Simulation summary

compound, space group, case, method, DOS within ~0.4 eV of EF [states/eV per atom]
Ti6GeSb, Amm2, 1 + 1 superlattice, AM05, 1.033